DFT results

Compound; Space group; Case; Theory; Remark; Highest Γ-point phonon frequency [cm⁻¹]
K2NiF4-type Ca₂SiO₄; -; +1% equibiaxial strain in (100); HSE06; without LO-TO splitting; 761
TiNi₆P₄; P6̄m2; -; PBEsol; without LO-TO splitting; 448
Ga₄AsBi₃; I4̄2m; -; PBEsol; without LO-TO splitting; 227
Ag₂Sc₂S₃Se; C2; -; r²SCAN; without LO-TO splitting; 350